Calculated properties

## ordered Ge0.2Si0.8C [R3m], on the lattice of SnSi4C5
PBEsol results
reciprocal of the direction-averaged inverse hole effective mass: 0.485 mₑ

## SnSi3CGe3 [Cm], -1.5% biaxial strain in the (001) plane
PBE results
remark: doubtful: the gap is so narrow that the bands may be inverted
reciprocal of the direction-averaged inverse hole effective mass: 0.170 mₑ

## BaSrZrSnO6 [F-43m]
LAK results
remark: doubtful
reciprocal of the direction-averaged inverse hole effective mass: 1.263 mₑ

## Li3CuC2O6 [C2/m], at 12 GPa
PBEsol results
remark: doubtful
reciprocal of the direction-averaged inverse hole effective mass: 1.945 mₑ

## PbGeCl2I2 [R-3m]
optB88-vdW results
reciprocal of the direction-averaged inverse hole effective mass: 1.593 mₑ

## Ta2O5 [Cmmm], +1% biaxial strain in the (100) plane
GLLB-SC results
remark: doubtful
reciprocal of the direction-averaged inverse hole effective mass: 2.889 mₑ

## RbSrBr2I [P4/mmm]
MS2 results
remark: doubtful
reciprocal of the direction-averaged inverse hole effective mass: 1.664 mₑ

## ordered Mg0.5Zn0.5S0.5Se0.5 [P3m1], at 1.5 GPa
PBEsol+U results
reciprocal of the direction-averaged inverse hole effective mass: 0.457 mₑ